{"compound": "rock-salt GaTe", "space_group": "Fm-3m, No. 225", "system": "I(Te) defect, 1/16 substitution", "method": "GGA-PBEsol", "remark": "doubtful", "substitution energy E_sub [eV]": -0.11}
{"compound": "MgCa3F8", "space_group": "Pm-3m, No. 221", "method": "GGA-PBEsol", "electron effective mass m* [mₑ]": 0.59}